DFT results

We ran MACE-MPA-0 (machine-learned potential) on Al3GaTe2Se2 (C2) and found that its atomic volume is 28.0 Å3/atom.

We ran PET-MAD-S 1.6 (machine-learned potential) on the mercury zinc sulfide Hg2ZnS3 (Imm2) and found that its Hill-averaged shear modulus GH is 18.65 GPa, its polycrystalline Young's modulus (Hill) is 50.71 GPa, its frequency of the highest optical mode at Γ in the computed cell is 307.3 1/cm, its νH is 0.360, its aggregate compressional wave velocity VP is 3.600 km/s and its transverse acoustic velocity vT in polycrystalline form is 1.685 km/s.

When a neutral C vacancy (next to 6 Ta) in Ta2TiC3 (P-3m1) (24-atom cell, from the pure elements) is calculated with GGA-PBE, the E_form is 0.61 eV.

When a Hg-for-Al substitution in cubic AlP (substituted fraction x = 1/16) is calculated with PET-OMAD-S (machine-learned potential), the substitution energy E_sub is 2.01 eV.

When ZrMoP2 (Imm2) is calculated with GGA-PBEsol, the lattice parameter a is 3.247 Å, the length of lattice vector b is 3.405 Å, the c-axis length is 11.56 Å, the volumetric mass density is 6.475 g/cm3, the average nearest-neighbour interatomic distance is 2.492 Å and the separation of the closest pair of atoms is 2.430 Å.

We ran PET-OMAD-S+D3(BJ) (machine-learned potential) on HfSSe (P3m1) and found that its atomic volume is 21.4 Å3/atom.

We ran GGA-PBEsol on Mg3Zn3Te5Se (P31m) and found that its volumetric mass density is 4.630 g/cm3, its average nearest-neighbour interatomic distance is 2.612 Å, its lattice parameter a is 7.520 Å, its c-axis length is 7.222 Å, its average distance d_avg from Te to the 4 nearest atoms is 2.710 Å and its average distance d_avg from Se to the 4 nearest atoms is 2.528 Å.

When intermetallic TiAuCu2 (1 1 0) (P4/mmm) (4.5 Å thick layer) is calculated with BLYP, the calculated bandgap is 0.00 eV.

We ran LDA on Ta (1 1 1) (Im-3m) (7.6 Å thick layer) and found that its work function Φ is 4.04 eV. In the lab, it shows a work function of 4 eV (single crystal, (111) face, linear temperature fit extrapolated to 0 K, thermionic emission).

We ran GGA-PBE on intermetallic Ni2CuZn (1 1 0) (Fm-3m) (8.1 Å thick layer) and found that its work function Φ is 4.73 eV.

We ran LDA on the (110) surface of AlTaO4 (I41md) (6.9 Å film) and found that its E_vac − E_CBM is 4.97 eV.

We ran GGA-PBEsol on ZrGeSb (1 0 1) (P4/nmm) (10.4 Å thick layer) and found that its density of states within about 0.2 eV of the Fermi energy is 0.361 states/eV per atom.

We ran GGA-PBE on intermetallic CoPtNi (P2/m) and found that its magnetic moment per atom is 0.94 μB per atom.

When intermetallic PtNiAl3 (11-20) (P3m1) (8.3 Å thick layer) is calculated with GGA-PBE, the work function Φ is 4.68 eV.

We ran GGA-PBE on OsRuP4 (P21/c) and found that its atomic volume is 15.0 Å3/atom.

When a Sb-for-Se substitution in MnSe2O6 (P21/c) (25% Sb substitution) is calculated with r²SCAN (remark: doubtful), the total spin moment per cell is 4.999 μ_B.

When the cesium lithium molybdenum oxide CsLiMoO4 (F-43m) is calculated with GGA-PBEsol, the lattice parameter a is 8.406 Å.

We ran PET-OMAD-S (machine-learned potential) on Mg2H4MoWO10 (P1) and found that its B0 is 55 GPa.

We ran PET-OMat-S (machine-learned potential) on ordered HgS0.2Te0.8 (R3m) and found that its B0 is 34 GPa.

We ran WC on the (11-20) surface of La2YLuO6 (P3m1) (7.6 Å film) and found that its E_vac − E_CBM is 0.77 eV.

We ran PBE+D2 on the niobium molybdenum oxide Nb3MoO6 (R3) (remark: doubtful: it includes the strain energy of another functional's geometry) and found that its heat of formation is -2.08 eV/atom.

When a freestanding sheet of hafnium zirconium titanium sulfide HfZrTiS6 (R3) (2L) is calculated with LDA, the ionisation energy is 6.28 eV.

We ran GGA-PBEsol on Mg2SiGeP4 (I-4) and found that its heat of formation is -0.36 eV/atom.

We ran PBE+D3(BJ) on a freestanding sheet of Sn2GeSe6 (P-31m) (3L) and found that its calculated bandgap is 0.36 eV.

We ran r²SCAN on ordered Zr0.5Hf0.5N (1 1 0) (P4/mmm) (11.3 Å thick layer) and found that its work function Φ is 2.19 eV.

We ran PBE+D3(BJ) on In2GaSb2As (0 1 0) (Cm) (9.0 Å thick layer) and found that its E_vac − E_CBM is 3.72 eV.

We ran GGA-PBE on a freestanding sheet of ordered Sb2Se0.5Te2.5 and found that its ionisation energy is 4.97 eV.

We ran GGA-PBE on Ga2NP (R3m) and found that its heat of formation is -0.18 eV/atom.

We ran GGA-PBEsol on TiNbCo4 (F-43m) and found that its lattice parameter a is 6.611 Å.

We ran PBE+D3 on a freestanding sheet of Sb2Se2Te (R-3m) (1 ML) and found that its E_vac − E_CBM is 4.69 eV.

When Ta3Nb3P4N2 (P1) is calculated with LDA, the atomic volume is 13.7 Å3/atom.

When a freestanding sheet of ordered GeSe0.5Te0.5 (P21/m) (1 ML) is calculated with rev-vdW-DF2, the heat of formation is -0.03 eV/atom.